DFT results

Crystal, Symmetry, Theory, Result
Ba2V5O9, P4/mmm, r²SCAN+U, ⟨V_Bader⟩(Ba) 20.3 Å³; ⟨V_Bader⟩(V) 9.0 Å³; ⟨V_Bader⟩(O) 11.6 Å³
Ta4Mn3Ru, "Pmmm, no. 47", r²SCAN, ⟨V_Bader⟩(Ta) 14.2 Å³; ⟨V_Bader⟩(Mn) 13.7 Å³; ⟨V_Bader⟩(Ru) 18.2 Å³
La(SeO3)F, "P2_1/c, no. 14", r²SCAN, ⟨V_Bader⟩(La) 17.5 Å³; ⟨V_Bader⟩(Se) 17.1 Å³; ⟨V_Bader⟩(O) 14.6 Å³; ⟨V_Bader⟩(F) 12.3 Å³
Co2V3W(PO4)6, "P1, no. 1", r²SCAN+U, ⟨V_Bader⟩(Co) 10.9 Å³; ⟨V_Bader⟩(V) 7.8 Å³; ⟨V_Bader⟩(W) 9.7 Å³; ⟨V_Bader⟩(P) 2.8 Å³; ⟨V_Bader⟩(O) 15.1 Å³